crystal; space group; method; result
Sc2CuAl9; P4/mmm; r2SCAN meta-GGA; "hyperbolic window width 0.00 eV; mean imaginary part of the interband dielectric function from 800 to 2500 nm 53"
Sc3TiSn2C2; P3m1; r2SCAN meta-GGA; "unscreened free-carrier plasma energy ħω_p 4.12 eV; lowest of the three principal unscreened plasma energies 1.12 eV; lowest plasmon energy 14.47 eV; −ε1/ε2 at 633 nm 0.08; opaque-surface solar absorptance α_sol 47 %; T_lum (film thickness 10 nm) 31 %"
Rh5Si2B; Pbam; r2SCAN meta-GGA; "real part of the dielectric constant at a wavelength of 633 nm -4.7; optical dielectric constant (imaginary part, 633 nm) 20"
SrIn2I8; C2/m; r²SCAN+rVV10; "zz component of the Sr electric-field-gradient tensor in its principal axis system -1.21 ×10²¹ V/m²; (Vxx − Vyy)/Vzz at the Sr site 0.17; modulus of the strontium nuclear quadrupole coupling e²Qq/h 8.94 MHz; highest ν_NQR(Sr) 1.49 MHz; zz component of the In electric-field-gradient tensor in its principal axis system -5.05 ×10²¹ V/m²; (Vxx − Vyy)/Vzz at the In site 0.54"
MnAu5; P-62m; r2SCAN meta-GGA; "average QTAIM atomic volume of Mn 11.2 Å³; average QTAIM atomic volume of Au 18.5 Å³"
Zr2FeCoIr2Al2; P-4m2; r2SCAN meta-GGA; "⟨q_Bader⟩(Zr) 1.65 e; ⟨q_Bader⟩(Fe) -0.59 e; ⟨q_Bader⟩(Co) -0.60 e; ⟨q_Bader⟩(Ir) -2.79 e; ⟨q_Bader⟩(Al) 1.74 e"
olivine-type NaYbGeO4; -; r2SCAN meta-GGA; "density of states effective mass for electrons 17 m0; effective conduction band density of states (300 K) 1.7e+21 cm⁻³; energy separation to the next conduction band of the same spin 0.00 eV; absolute energy difference between the majority- and minority-spin conduction band edges 2.93 eV; effective mass of a hole (m*h) 4.4 m0; effective hole mass for density of states calculations 3.3 m0"
LaCo6As4; P-6m2; r2SCAN meta-GGA; "zz component of the La electric-field-gradient tensor in its principal axis system -6.69 ×10²¹ V/m²; (Vxx − Vyy)/Vzz at the La site 0.02; modulus of the lanthanum nuclear quadrupole coupling e²Qq/h 33.3 MHz; highest ν_NQR(La) 7.14 MHz"
K2Ru(SO4)2·6H2O; P21/c; r2SCAN meta-GGA; cell volume per atom 10.4 A^3/atom
Sn4SbTe2S; P2/m; r²SCAN+rVV10; "modulus of the sulfur nuclear quadrupole coupling e²Qq/h 2.23 MHz; highest ν_NQR(S) 1.21 MHz"
NaSrNb2O6F; I-4m2; r2SCAN meta-GGA; calculated min. direct gap 3.19 eV
BaSr2MnBr8; P2/m; r²SCAN+U+rVV10; "E_above_hull 91 meV atom⁻¹; volumetric mass density 3.95 g/cm3"
BaSrInWO6; C2/c; r²SCAN+U; "5p orbital population per Ba atom (occupied states) 5.9; barium 5p band centre (filled states only, valence band top at zero) -12.52 eV; 5s orbital population per In atom (occupied states) 0.5; indium 5s band centre (filled states only, valence band top at zero) -7.70 eV; 5p orbital population per In atom (occupied states) 0.7; indium 5p band centre (filled states only, valence band top at zero) -5.57 eV"
Y2IrAgGa4; Amm2; r2SCAN meta-GGA; "zz component of the Ag electric-field-gradient tensor in its principal axis system 5.34 ×10²¹ V/m²; (Vxx − Vyy)/Vzz at the Ag site 0.21"
Cm2B4O9; P-1; r2SCAN meta-GGA; "average QTAIM charge on Cm 2.22 e; ⟨q_Bader⟩(B) 2.43 e; ⟨q_Bader⟩(O) -1.57 e"
MnInF3; P-1; r²SCAN+U+rVV10; "density of states effective mass for electrons 0.86 m0; effective conduction band density of states (300 K) 2e+19 cm⁻³; energy separation to the next conduction band of the same spin 0.74 eV; effective mass of a hole (m*h) 1.1 m0; effective hole mass for density of states calculations 3.7 m0; Nv at 300 K 1.8e+20 cm⁻³"
Mg4Pd2Au3; C2/m; r2SCAN meta-GGA; "interband part of Im ε(ω) at a photon energy of 0.5 eV 76; interband part of Im ε(ω) at a photon energy of 0.75 eV 53; interband part of Im ε(ω) at a photon energy of 1 eV 36; interband part of Im ε(ω) at a photon energy of 1.25 eV 27; interband part of Im ε(ω) at a photon energy of 1.5 eV 17; interband part of Im ε(ω) at a photon energy of 2 eV 6.9"
Mg3Rh2CuIn3; P-62m; r2SCAN meta-GGA; "4d orbital population per Rh atom (occupied states) 8.7; Rh 4d-band center vs. EF (occupied states) -2.03 eV; 3d orbital population per Cu atom (occupied states) 9.7; Cu 3d-band center vs. EF (occupied states) -3.49 eV; 5s orbital population per In atom (occupied states) 1.3; In 5s-band center vs. EF (occupied states) -5.86 eV"
Ag2HgIBr3; Cm; r²SCAN+rVV10; valence-band separation Ev1 − Ev2 0.15 eV
MnNi6Pt12; R-3; r2SCAN meta-GGA; "magnetization 0.60 T; spin polarization at the Fermi level -41 %"
Rb2TlV2F7; I4/mmm; r²SCAN+U shifted to the HSE06 gap; "long-wavelength limit of the optical refractive index n∞ 1.63; optical dielectric constant 2.64; n(589 nm) 1.65; zero-frequency electronic birefringence Δn(0) 0.003; birefringence Δn at 589 nm 0.006; νd 35"
Ce2BiN; P4/nmm; r²SCAN+rVV10; net magnetization 0.48 μB/atom
alpha-LiGaSiO4; -; r2SCAN meta-GGA; electron effective mass 0.49 m0
RbPaVO4; Imma; HSE06 hybrid DFT; magnitude of the largest V magnetic moment within atomic spheres 2.27 Bohr magnetons
GdPtSn; Pnma; r2SCAN meta-GGA; DOS(EF) 0.43 per eV per atom
Ba7Sn(BO3)6; R-3; r2SCAN meta-GGA; "electron effective mass in the ab plane 0.75 m0; electron effective mass along [001] 0.67 m0"
CaCoP2O7; P-1; r²SCAN+U; "shear modulus μ 41.6 GPa; Young's modulus of elasticity 106 GPa; transverse contraction ratio 0.27; volumetric mass density 3.60 g/cm3; hydrostatic bulk modulus 70.3 GPa; universal elastic anisotropy index 1.9"
C10H16B2Cl6P2; Cmc21; r²SCAN+rVV10; E_f -0.39 eV atom⁻¹
K2Cu2SeS; Amm2; r²SCAN + SOC; "valence-band spin splitting Δv 0.00 meV; linear spin-splitting coefficient for holes 0.06 eV Å; spin splitting ΔCB 0.00 meV"
LaPtGa2Ge; I4mm; r2SCAN meta-GGA; cell volume per atom 20.1 A^3/atom
Na3MnF7; Cm; r²SCAN+U; "zz component of the Mn electric-field-gradient tensor in its principal axis system 2.03 ×10²¹ V/m²; (Vxx − Vyy)/Vzz at the Mn site 0.53; modulus of the manganese nuclear quadrupole coupling e²Qq/h 16.2 MHz; highest ν_NQR(Mn) 4.62 MHz"
InGaIrO6; P-31c; r2SCAN meta-GGA; "electron effective mass in the ab plane 2.1 m0; electron effective mass along [001] 4.3 m0"